{"formula": "ordered SbGaS0.5Se2.5", "sg": "P-3m1, No. 164", "case": "+0.5% uniaxial strain along [11-20]", "xc": "HSE12s", "calculated band gap Eg [eV]": 0.00}
{"formula": "Ge1 In2 Mg1 N4", "sg": "I-42m, No. 121", "xc": "HSE06", "calculated band gap Eg [eV]": 2.02}